DFT results

[HSE06] SnZrCl6 [R-3, no. 148], in the unit cell of SnZrBr6: lowest zone-center optical phonon frequency (negative if imaginary) = -60.48 cm⁻¹
[SevenNet-0 (machine-learned potential)] InCu2Bi [Pmmn, no. 59]: lowest zone-center optical phonon frequency (negative if imaginary) = 29.12 cm⁻¹
[PBEsol] Cu3Ir [I4/mmm, no. 139]: lowest zone-center optical phonon frequency (negative if imaginary) = 144.6 cm⁻¹, phonon-limited basal-plane resistivity at room temperature = 14.65 μΩ cm, phonon-induced electrical resistivity in the c direction at room temperature = 30.04 μΩ cm, e-ph coupling constant = 0.181, electronic mean free path ℓ at room temperature = 7.976 nm
[r2SCAN] Ti6PdPt [Pm-3]: lowest zone-center optical phonon frequency (negative if imaginary) = 124.1 cm⁻¹
[r2SCAN] HfIr [Pmma, no. 51]: lowest zone-center optical phonon frequency (negative if imaginary) = 53.17 cm⁻¹
[LDA] Ru2NiAl3 [P4/mmm, no. 123]: lowest zone-center optical phonon frequency (negative if imaginary) = 129.1 cm⁻¹
[r2SCAN] In6P3As2Sb [Pmm2]: lowest zone-center optical phonon frequency (negative if imaginary) = 35.96 cm⁻¹, Tr(κ_L)/3 at room temperature = 15.20 W m⁻¹ K⁻¹, direction-averaged lattice contribution to the thermal conductivity at room temperature with every element isotopically pure = 15.25 W m⁻¹ K⁻¹
[PBEsol] Na2BiInSe4 [P2/m, no. 10]: lowest zone-center optical phonon frequency (negative if imaginary) = 47.36 cm⁻¹
[r2SCAN] Ba4Hg [I4/m]: lowest zone-center optical phonon frequency (negative if imaginary) = 38.32 cm⁻¹
[PET-OMat-S (machine-learned potential)] NaGeO6I [P312, no. 149], (0001) plane strained biaxially by -1%: lowest zone-center optical phonon frequency (negative if imaginary) = 140.4 cm⁻¹
[HSE06] Sr2NbSnO6 [I4/m, no. 87]: lowest zone-center optical phonon frequency (negative if imaginary) = -99.07 cm⁻¹
[PBEsol] MoIrGeSi [P4mm, no. 99]: lowest zone-center optical phonon frequency (negative if imaginary) = 66.25 cm⁻¹, phonon-limited basal-plane resistivity at room temperature = 28.10 μΩ cm, phonon-induced electrical resistivity in the c direction at room temperature = 30.25 μΩ cm, e-ph coupling constant = 0.963, electronic mean free path ℓ at room temperature = 2.956 nm